{"compound": "MgZnSe2", "space_group": "P-4m2", "system": "Ni incorporated on the Mg sublattice (Ni_Mg), chemically ordered alloy", "method": "HSE06", "distance from the Ni atom to its nearest neighbour, Se (charge 0) [Å]": 2.43, "displacement of the Ni atom from the lattice site (charge 0) [Å]": 0.12, "distance from the Ni atom to its nearest neighbour, Se (charge -1) [Å]": 2.43, "displacement of the Ni atom from the lattice site (charge -1) [Å]": 0.04}